Computed values

Formula; Space group; System; Theory; Remark; Energy relative to wurtzite [meV/atom]
BeS; P-3m1; -; r2SCAN+rVV10; -; 126.3
GaN; P42/mnm; -; RPA@r2SCAN; -; 59.85
wurtzite CdO; -; optimized starting from the Cmc2_1 phase; HSE06; doubtful: it includes the strain energy of another functional's geometry; 0.010
rock-salt AlN; -; -; PET-OMat-S+D3(BJ) (machine-learned potential); -; 106.1
zinc-blende BeTe; -; -; PET-MAD-S 1.6 (machine-learned potential); -; -13.63
rock-salt MgSe; Fm-3m; -; r2SCAN; -; 11.40
ZnSe; -; -; Stillinger-Weber (force field); -; 0.000